Simulation summary

MgCoGa2 (space group Pnma)
functional: r2SCAN meta-GGA
crystal density: 6.14 g/cm3
energy relative to competing phases: -30 meV per atom
E_coh: 3.25 eV atom⁻¹
total DOS at the Fermi energy: 0.16 per eV per atom

triclinic titanium oxide Ti8O11 (space group P1)
functional: r2SCAN+U
crystal density: 4.39 g/cm3

monoclinic vanadium oxide V3O5 (space group Cc)
functional: r2SCAN+U
crystal density: 4.82 g/cm3
energy relative to competing phases: 33 meV per atom
expt.: V3O5 (Magnéli phase, P2/c): density 4.76 g/cm³

CaIBr (space group P21/m)
functional: DFT (PBE)
crystal density: 3.14 g/cm3
energy relative to competing phases: 0 meV per atom
E_coh: 3.39 eV atom⁻¹

orthorhombic As2O5
functional: r2SCAN meta-GGA
crystal density: 4.45 g/cm3
energy relative to competing phases: -144 meV per atom
E_coh: 4.06 eV atom⁻¹
expt.: cohesive energy 4.0329 eV per atom (0 K); As2O5 (amorphous): density 4.32 g/cm³ (298 K)

LiSn2P2 (space group R-3m)
functional: r2SCAN meta-GGA
crystal density: 4.56 g/cm3
energy relative to competing phases: 15 meV per atom
E_coh: 3.24 eV atom⁻¹
total DOS at the Fermi energy: 0.21 per eV per atom

L21 ScNi2Ga
functional: r2SCAN meta-GGA
crystal density: 7.18 g/cm3
E_coh: 4.60 eV atom⁻¹
total DOS at the Fermi energy: 0.57 per eV per atom

tetragonal vanadium iron arsenide VFe2As (space group I4/mmm)
functional: DFT (PBE)
crystal density: 8.27 g/cm3
E_coh: 4.65 eV atom⁻¹
total DOS at the Fermi energy: 0.68 per eV per atom